First-principles data

1. DyAgSe2 in I41md: HSE06 with spin-orbit coupling where it matters, averaged at 300 K, over all directions (remark: without spin-orbit coupling) mean hole mass in HSE06 0.41 mₑ
2. ilmenite-type TiSnO3: HSE06 with spin-orbit coupling where it matters, averaged at 300 K mean hole mass in HSE06 0.49 mₑ
3. ZnGaAsS in Pmm2, carriers: holes: HSE06 with spin-orbit coupling where it matters, averaged at 300 K, over all directions mean hole mass in HSE06 0.25 mₑ
4. ordered ZrTe0.25S2.75 in Pm, carriers: holes: HSE06 with spin-orbit coupling where it matters, averaged at 300 K, over all directions mean hole mass in HSE06 0.36 mₑ
5. Ba3MgCd5As6 in I-4m2, carriers: both: HSE06 with spin-orbit coupling where it matters, averaged at 300 K, over all directions mean hole mass in HSE06 0.20 mₑ
6. Ba4In8AsP7 in P3m1, carriers: holes: HSE06 with spin-orbit coupling where it matters, averaged at 300 K, over all directions mean hole mass in HSE06 0.17 mₑ
7. CsK2As in Fm-3m: HSE06 with spin-orbit coupling where it matters, averaged at 300 K mean hole mass in HSE06 1.08 mₑ
8. BaCd2As2 in I4/mmm, carriers: both: HSE06 with spin-orbit coupling where it matters, averaged at 300 K, over all directions mean hole mass in HSE06 0.15 mₑ
9. Ag2MgTe2 in P42/nmc: HSE06 with spin-orbit coupling where it matters, averaged at 300 K, over all directions mean hole mass in HSE06 0.39 mₑ
10. red mercury(II) iodide, carriers: both: HSE06 with spin-orbit coupling where it matters, averaged at 300 K mean hole mass in HSE06 0.63 mₑ [experiment: HgI2 (phase not stated): hole mass = 1.025 m_e (in the basal plane, polaron mass, at 5 K or lower, cyclotron resonance)]
11. PbSn3O8 in P2, carriers: both: HSE06 with spin-orbit coupling where it matters, averaged at 300 K, over all directions mean hole mass in HSE06 3.88 mₑ
12. Cd3InGa2As3S3 in Pmm2, carriers: holes: HSE06 with spin-orbit coupling where it matters, averaged at 300 K, over all directions mean hole mass in HSE06 0.27 mₑ
13. SrSnO2 in C2/c: HSE06 with spin-orbit coupling where it matters, averaged at 300 K, over all directions mean hole mass in HSE06 0.74 mₑ
14. MgGa2N2 in P3m1: HSE06 with spin-orbit coupling where it matters, averaged at 300 K, over all directions mean hole mass in HSE06 0.83 mₑ
15. alpha-PbO in P4/nmm: HSE06 with spin-orbit coupling where it matters, averaged at 300 K, over all directions mean hole mass in HSE06 1.68 mₑ
16. Sr2CdP2 in Cmc21, carriers: both: HSE06 with spin-orbit coupling where it matters, averaged at 300 K mean hole mass in HSE06 0.56 mₑ